Computed values

GGA-PBE gives the PtNiSi$_2$(100) surface in Pmn2$_1$ (slab thickness = 5.3 Å) a specific surface energy of 1.53 J/m2.

r²SCAN gives the (0001) surface of Lu$_2$O$_3$ (lutetium(III) oxide) in P$\bar{3}$m1 (slab thickness = 5.6 Å) (remark: doubtful: it includes the strain energy of another functional's geometry) a specific surface energy of 0.92 J/m2.

RPBE gives a thin (110)-oriented layer of MgAg$_2$La (around 10 Å in thickness, indices relative to the ordered structure's axes) a vacuum work function of 2.12 eV.

GGA-PBEsol gives a Mg dopant on a Ti site (Mg$_\text{Ti}$) in TiNbB$_2$ in Amm2 (substitution level 1/7) (remark: doubtful: it relaxed to a cell whose proportions differ from the given one's by over 8%) a density of states within about 0.4 eV of the Fermi energy of 0.404 states/eV per atom.